Cd5Zn2Se7 in R3m, No. 160 was studied in SevenNet-0 (machine-learned potential), where its B0 equals 47 GPa.